Computed values

The (11-20) surface of SrMgZn2Ge2 (P-3m1) (8.6 Å film) was studied in r2SCAN+SOC (remark: doubtful: it includes the strain energy of another functional's geometry), where its surface energy σ equals 0.7 J m⁻².
Within DFT-r2SCAN, Ga2InAs3 (Pmm2) is found to have a unit-cell parameter a of 4.109 Å, a lattice parameter b of 12.35 Å and a lattice parameter c of 5.819 Å.
In at the Ti position (site 1 of 2) in D024 Pt3Ti (P6_3/mmc) (1/8 substitution) was studied in PET-MAD-S 1.6 (machine-learned potential), where its substitution energy equals 2.1 eV.
Within MACE-MPA-0 (machine-learned potential), a neutral Pt vacancy defect in ZnPd3Pt3 (P6_3/m) (28-site supercell, all Δμ = 0 relative to the elemental phases) is found to have a formation enthalpy of 1.0 eV.
Within DFT-r2SCAN, Sc2NO (R-3m) is found to have a DOS within ~0.4 eV of EF of 0.259 states/eV per atom.
Within DFT-r2SCAN, the (010) GaInB2As4 surface (P1) (5.5 Å thin film) is found to have an ionization potential of 5.3 eV.
Cl substituting for S in a sheet of Ta2S (1 in 8) was studied in TM, where its calculated E_gap (HOMO-LUMO) equals 0.000 eV.
Within DFT-HSE06, the (100) VZn2O4 surface (C2/m) (5.1 Å thin film) is found to have a highest spin moment of any atom of 0.881 Bohr magnetons.
Within B3PW91, a substitutional Cl dopant in rhombohedral graphite (C) (R-3m) (with 3.12% chlorine) is found to have a calculated E_gap (HOMO-LUMO) of 0.000 eV and a highest spin moment of any atom of 0.074 Bohr magnetons.
Within SevenNet-l3i5 (machine-learned potential), Zn2Ba2PAsO (Cm) is found to have a softest optical mode frequency at q = 0 (negative if unstable) of 49.50 1/cm.
Within DFT-PBEsol, the (11-20) ZnNiIrSr surface (R3m) (6.3 Å thin film) is found to have a DOS within ~0.2 eV of EF of 0.983 states/eV per atom.
Within DFT-r2SCAN, Ir5Ca2B4 (Fmmm) is found to have a unit-cell parameter a of 5.498 Å, a lattice parameter b of 9.821 Å and a lattice parameter c of 11.27 Å.
Within DFT-PBEsol, Sn at the Co position in Co2Ta (Fd-3m) (1/16 substitution) is found to have a unit-cell parameter a of 6.718 Å, a mean dopant-site bond length (CN = 6) of 2.464 Å and a change in average atomic volume of 3.388 %.
Within r2SCAN+SOC, Ba at the La position in Al3ZnPd4La2 (C222) (1/8 substitution) (remark: doubtful: it includes the strain energy of another functional's geometry) is found to have a substitution energy of 1.1 eV.
The (11-20) surface of Fe3Ga2 (R-3m) (6.1 Å film) was studied in DFT-HSE06, where its calculated energy band gap equals 0.0 eV.
Within DFT-HSE06, the (001) ordered Sn0.25Ge0.75 surface (Cmcm) (6.3 Å layer with hydrogen surface passivation) (remark: doubtful: it includes the strain energy of another functional's geometry) is found to have a surface energy referenced to the bulk and molecular H2 of 0.311 J m⁻².
the (10-10) RhHfAs surface (P-62m) (17.2 Å thin film) was studied in DFT-PBEsol, where its DOS within ~0.2 eV of EF equals 0.522 states/eV per atom.
Within DFT-HSE06, AlSb (Cm) (remark: doubtful) is found to have a DOS within ~0.2 eV of EF of 0.250 states/eV per atom.
Within MS-PBEl, ordered ScTe0.5S0.5 (P6_3/mmc) is found to have a DOS within ~0.4 eV of EF of 0.377 states/eV per atom.
Within DFT-PBEsol, a neutral In vacancy (site 5 of 8) in In8PAs3Sb4 (Pm) (32-atom cell, from the pure elements) is found to have a formation enthalpy of 2.4 eV.
A neutral Al-on-As antisite defect in ordered AlP0.5As0.5 (Pca2_1) (32-site supercell, all Δμ = 0 relative to the elemental phases) was studied in PET-OMat-S+D3(BJ) (machine-learned potential), where its formation enthalpy equals 2.3 eV.
Within rVV10, Hf substituting for Ta (10-fold site) in Ta3S2 (I4/mmm) (1 in 15) is found to have a DOS within ~0.4 eV of EF of 0.566 states/eV per atom.
Within DFT (LDA), the (100) ZnCa3 surface (Pnma) (3.9 Å thin film) is found to have a work function of 1.5 eV.
The (11-20) surface of CaNbB4 (P6/mmm) (9.3 Å film) was studied in DFT-r2SCAN, where its surface energy σ equals 2.5 J m⁻².
the (100) Al3Y2Si2 surface (C2/m) (14.9 Å thin film) was studied in DFT-HSE06, where its work function equals 3.7 eV.
the (11-20) Ga2CuInO4 surface (P-6m2) (4.5 Å thin film) was studied in MS2 (remark: doubtful: it includes the strain energy of another functional's geometry), where its surface energy σ equals 1.4 J m⁻².
MoSi7C8 (I-4m2) was studied in DFT-r2SCAN, where its DOS within ~0.4 eV of EF equals 0.072 states/eV per atom, its spin polarisation near the Fermi level equals 52.73 % and its highest spin moment of any atom equals 1.105 Bohr magnetons.
SnSeO5 (C2/c) was studied in B3PW91, where its calculated energy band gap equals 4.0 eV.
CoAgAl2 (P-3m1) was studied in DFT-HSE06, where its calculated energy band gap equals 0.0 eV.
Within PET-OMat-S (machine-learned potential), HfZrSn (P-62m) is found to have a softest optical mode frequency at q = 0 (negative if unstable) of 55.34 1/cm.
Within r2SCAN+rVV10, ordered W0.5Mo0.5Se2 (R3m) is found to have a unit-cell parameter a of 3.305 Å and a lattice parameter c of 39.35 Å.
Within DFT-HSE06, AlSiTe (R-3m) is found to have a calculated smallest direct gap of 1.949 eV and a direction-averaged hole mass mh (harmonic mean) of 0.333 mₑ.